tBuNH2 adsorbed on bare Ru(0001), intact molecule, surface coverage 0.99 nm^-2 by r2SCAN+rVV10 => distortion energy of the surface on adsorption 0.06 eV, adsorbate deformation energy 0.08 eV, interaction energy of the strained adsorbate and surface in the distortion/interaction analysis -1.78 eV, nonlocal dispersion component of E_ads -0.52 eV
HCOOH adsorbed on OH-terminated amorphous InGaZnO4 (6.9 OH nm⁻²), intact molecule, surface coverage 0.86 nm^-2 by r2SCAN+rVV10 (remark: one small patch, and a learned potential made the glass; the surface is metastable, as it has a lower form) => distortion energy of the surface on adsorption 0.42 eV, adsorbate deformation energy 0.53 eV, interaction energy of the strained adsorbate and surface in the distortion/interaction analysis -2.19 eV, nonlocal dispersion component of E_ads -0.26 eV, ΔE_ZPE on adsorption -0.02 eV, highest harmonic vibrational frequency of the adsorbate 3014 cm^-1